According to B2GP-PLYP-D3(BJ)//ωB97X-D3(BJ), the gas-phase dissociative ionization e⁻ + B(OEt)3 → B(OEt)2 + OEt⁺ (rearranged) + 2 e⁻ (remark: not checked against measurements) has a thermochemical threshold energy at 0 K of 12.03 eV.
According to DD-RSH-CAM, Ge on Al's site in α-Al2O3 [R-3c] (remark: the host's gap may be too wide; this method missed its lab check) has a transition level above valence band (+1/-1) of 7.04 eV, a transition level below conduction band (+1/-1) of 2.94 eV, a transition level above valence band (-1/-3) of 8.94 eV and a transition level below conduction band (-1/-3) of 1.04 eV.
According to r²SCAN, polar Pca2₁ ZrO2 with cation-site fractions of 6.25% Sc and 6.25% Nb (zero stress, single Zr28Sc2Nb2O64 SQS, homogeneous polarization switching via the tetragonal phase) (remark: not checked against measurements) has a switching barrier of 38.0 meV per formula unit, an energy of the reversed state relative to the start, with the dopants left in place of -0.2 meV per formula unit and a spontaneous polarization (half the charge switched along c) of 52.0 μC/cm².
At the r2SCAN+rVV10 level, the reaction Hacac → acac* + H* (by O-H scission, with the H going to the surface's N; Hacac = acetylacetone (enol)) on bare TiN(100) (1.16 nm² cell) (remark: a structure isn't fully relaxed) shows a Bader charge of the reacting Ti atom at the transition state of 1.98 e, a Bader charge of the reacting N atom at the transition state of -1.75 e and a Bader charge of the reacting H atom at the transition state of 0.56 e.
At the r²SCAN level, a Ge3≡Ge• dangling bond near the HfO2/Ge(001) interface (d = 0.4 Å into Ge, interface 1: upper Ge(001)/HfO2) (remark: one site in one model; one charge is only metastable; the same calculation in HSE06 failed its lab check on Si and SiC) shows a transition level above valence band of Ge (0/-1) of -0.08 eV.
According to r2SCAN+rVV10//rev-vdW-DF2, splitting of SiHOC(CH3)(CHC(CH3)(O))* on Ru(10-15) into co-product adsorbates acetylacetonate (acac*) and SiH* (acac: acetylacetonate) (remark: not checked against measurements; a bond is so stretched that an adsorbate may be little more than its pieces) has a reaction energy (each species adsorbed separately) of -0.54 eV.
At the r²SCAN level, a Zn atom (bonded to 4 O; 3.99 Å from the defect) at interstitial H (charge -1; as a hydroxyl; nearest metals Ga at 2.4 Å, Zn at 2.6 Å, In at 2.8 Å, In at 2.9 Å and Ga at 3.2 Å) in amorphous In-Ga-Zn oxide (In:Ga:Zn = 1:4:1) (remark: such values missed their lab check; a learned potential made the glass; metals trap two of the electrons, and in HSE06 such forms are almost never as stable as charge +1) shows a quadrupole coupling C_Q of ⁶⁷Zn of 33.3 MHz and a field-gradient asymmetry η of 0.76.
At the r2SCAN+rVV10 with HSE06 band edges level, Ru_As in alpha-As2Te3 (4i lattice site, nearest-neighbour shell of 6 Te atoms, mean separation 2.87 Å) (remark: spin-orbit coupling matters here, and is left out; less sure for a partly filled d or f shell; this method missed its lab check) shows a transition level above valence band (0/-1) of 0.35 eV and a transition level below conduction band (0/-1) of 0.42 eV.